With DFT-HSE06, we obtain for the Fe_Ga–Li_Ga complex in hexagonal gallium(III) nitride (charge +1, spin 3, about Cs symmetry, nucleus: Ga with 4 N at 1.93 to 1.96 Å, 3.2 Å from the atom with the most spin, mean of 2 alike, the lower in isotropic coupling's size of 2 such) (remark: may be spin-contaminated; the isotropic part lacks core polarization) a principal ⁶⁹Ga hyperfine value (smallest in size) of -9.09 MHz, a principal ⁶⁹Ga hyperfine value (middle in size) of -12.0 MHz and a principal ⁶⁹Ga hyperfine value (largest in size) of -12.5 MHz.